- NaBaAsF6 (space group P312, No. 149): r²SCAN splitting of the top two valence bands 2.65 eV
- Sr2CaAlO4F (space group Fmmm, No. 69): r²SCAN splitting of the top two valence bands 0.03 eV
- Rb2PbCdF6 (space group Fm-3m, No. 225): r²SCAN splitting of the top two valence bands 1.77 eV
- Rb2KTbF6 (space group P21/c, No. 14): r²SCAN splitting of the top two valence bands 0.00 eV
- TlIn2F7 (space group Cmmm, No. 65): r²SCAN splitting of the top two valence bands 1.06 eV
- CH2O2·HF (space group Pnma, No. 62): r2SCAN+rVV10 splitting of the top two valence bands 0.00 eV
- Y3Sc2Al3O12 garnet: r²SCAN splitting of the top two valence bands 0.00 eV
- Pb4HgF10 (space group R-3m, No. 166): r²SCAN splitting of the top two valence bands 0.00 eV
- Zn4OF6 (space group P63mc, No. 186): r²SCAN splitting of the top two valence bands 0.00 eV
- C6H10NNaO9S (space group P-1, No. 2): r2SCAN+rVV10 splitting of the top two valence bands 0.02 eV
- Sn2(SO4)3 (space group R-3, No. 148): r²SCAN splitting of the top two valence bands 0.00 eV
- NaLiGaBr3 (space group P21/m): r2SCAN+rVV10 splitting of the top two valence bands 0.03 eV
- alpha′-calcium borohydride: r²SCAN splitting of the top two valence bands 0.00 eV
- C15H13Cl2N5Zn (space group C2/c, No. 15): r2SCAN+rVV10 splitting of the top two valence bands 0.00 eV
- Rb2H4TeO6 (space group C2/c, No. 15): r2SCAN+rVV10 splitting of the top two valence bands 0.00 eV
- C2H4Li2N2O6S (space group P21/c, No. 14): r2SCAN+rVV10 splitting of the top two valence bands 0.00 eV
- Hg2(CN2)Cl2 (space group P21/c): r²SCAN splitting of the top two valence bands 0.17 eV
- La3Ag3Bi4 (space group I-43d, No. 220): r2SCAN+rVV10 splitting of the top two valence bands 0.00 eV
- FrClF4 (space group C2/c): r²SCAN splitting of the top two valence bands 0.00 eV
- VN3S2Cl2 (space group P-1, No. 2): r2SCAN+rVV10 splitting of the top two valence bands 0.36 eV
- Ba2As2S5 (space group Pca21): r2SCAN+rVV10 splitting of the top two valence bands 0.00 eV
- orthorhombic lithium magnesium nitride: r²SCAN splitting of the top two valence bands 0.00 eV
- magnetoplumbite-type PbGa12O19: r²SCAN splitting of the top two valence bands 0.00 eV
- C6H16N2S4W (space group P-1, No. 2): r2SCAN+rVV10 splitting of the top two valence bands 0.02 eV
- α-cristobalite GeO2 (space group P41212): r²SCAN splitting of the top two valence bands 0.27 eV
- BaAgScSe3 (space group Pnma, No. 62): r2SCAN+rVV10 splitting of the top two valence bands 0.03 eV
- CsLiThBr6 (space group P-31c, No. 163): r2SCAN+rVV10 splitting of the top two valence bands 0.00 eV
- beta-sodium aluminate: r²SCAN splitting of the top two valence bands 0.00 eV
- InSb4F13 (space group I-4): r²SCAN splitting of the top two valence bands 0.92 eV
- langasite-type La3Ga5ZrO14: r²SCAN splitting of the top two valence bands 0.00 eV
- Li2ThTe3 (space group C2/m): r2SCAN+rVV10 splitting of the top two valence bands 0.08 eV
- Rb2GeTeO6 (space group R3, No. 146): r²SCAN splitting of the top two valence bands 0.02 eV